Simulation summary

When K₄PbGe₃ (space group P4̄3n, no. 218) (temperature: 300) is calculated with Boltzmann equation in r2SCAN, the average κL at 300 K (BTE, r2SCAN) is 0.28 W/(m K), the lattice thermal conductivity along the least conductive direction at 300 K (BTE, r2SCAN) is 0.28 W/(m K), the ratio of largest to smallest principal lattice thermal conductivity at 300 K from the phonon Boltzmann equation at the r²SCAN level is 1.00, the mean relative phonon linewidth at 300 K (r2SCAN) is 5.7 % and the wave-like tunneling fraction of the lattice thermal conductivity at 300 K calculated with r2SCAN is 48 %. We ran Boltzmann equation in r2SCAN on Be₂SiO₄ (beryllium silicate) (space group R3̄, no. 148) (temperature: 300) and found that its average κL at 300 K (BTE, r2SCAN) is 60.57 W/(m K), its lattice thermal conductivity along the least conductive direction at 300 K (BTE, r2SCAN) is 50.35 W/(m K), its ratio of largest to smallest principal lattice thermal conductivity at 300 K from the phonon Boltzmann equation at the r²SCAN level is 1.61, its average phonon linewidth-to-frequency ratio at 300 K from the Boltzmann transport equation with r2SCAN is 0.31 % and its r2SCAN BTE coherent share of κ_lat at 300 K is 1.41 %. We ran Boltzmann equation in r2SCAN on β-gallium oxide (space group C2/m, no. 12) (temperature: 300) and found that its average κL at 300 K (BTE, r2SCAN) is 17.63 W/(m K), its lattice thermal conductivity along the least conductive direction at 300 K (BTE, r2SCAN) is 13.71 W/(m K), its ratio of largest to smallest principal lattice thermal conductivity at 300 K from the phonon Boltzmann equation at the r²SCAN level is 1.60, its average phonon linewidth-to-frequency ratio at 300 K from the Boltzmann transport equation with r2SCAN is 1.32 % and its r2SCAN BTE coherent share of κ_lat at 300 K is 1.75 %. In the lab, it shows a thermal conductivity of 21 W/(m K) (β). When Al₂GeO₅ (space group Pnma, no. 62) (temperature: 300) is calculated with Boltzmann equation in r2SCAN, the average κL at 300 K (BTE, r2SCAN) is 9.29 W/(m K), the lattice thermal conductivity along the least conductive direction at 300 K (r2SCAN) is 6.00 W/(m K), the ratio of largest to smallest principal lattice thermal conductivity at 300 K from the phonon Boltzmann equation at the r²SCAN level is 2.31, the average phonon linewidth-to-frequency ratio at 300 K from the Boltzmann transport equation with r2SCAN is 1.55 % and the r2SCAN BTE coherent share of κ_lat at 300 K is 7.05 %.